With r2SCAN+rVV10, we obtain for CsHf8GaSi5Te2 (Amm2) a calculated density of 9.79 g cm⁻³, an energy relative to competing phases of 96 meV atom⁻¹, an E_coh of 5.90 eV per atom and a density of states at the Fermi level of 0.37 per eV per atom.
Calculations on Mg2HgAl2Se6 (C2) with r2SCAN meta-GGA yield a calculated density of 4.46 g cm⁻³ and an E_coh of 3.43 eV per atom.
Calculations on Ca2AgZn3As4 (P-3m1) with r2SCAN meta-GGA yield a calculated density of 5.36 g cm⁻³, an energy relative to competing phases of 50 meV atom⁻¹, an E_coh of 2.98 eV per atom and a density of states at the Fermi level of 0.31 per eV per atom.
Calculations on SrB2Se4 (Cccm) with r2SCAN meta-GGA yield a calculated density of 4.42 g cm⁻³, an energy relative to competing phases of 9 meV atom⁻¹ and an E_coh of 4.29 eV per atom.
Calculations on Bi2O3 (I-43d) with r2SCAN meta-GGA yield a calculated density of 7.08 g cm⁻³ and an E_coh of 3.74 eV per atom. When Bi2O3 (monoclinic, P21/c) is measured, the cohesive energy is 3.573 eV per atom (0 K). When Bi2O3 (α (bismite), P21/c) is measured, the density is 9.371 g/cm³ (298 K, X-ray density).
Calculations on CaLaCoNiAl4 (P21/m) with r2SCAN meta-GGA yield a calculated density of 4.44 g cm⁻³, an energy relative to competing phases of 49 meV atom⁻¹, an E_coh of 4.19 eV per atom and a density of states at the Fermi level of 0.50 per eV per atom.
Calculations on CaTe2O2F10 (P-1) with r2SCAN+rVV10 yield a calculated density of 4.00 g cm⁻³, an energy relative to competing phases of 67 meV atom⁻¹ and an E_coh of 3.81 eV per atom.
Calculations on CuAgAl (P4/nmm) with r2SCAN meta-GGA yield a calculated density of 7.51 g cm⁻³, an energy relative to competing phases of 108 meV atom⁻¹, an E_coh of 3.51 eV per atom and a density of states at the Fermi level of 0.25 per eV per atom.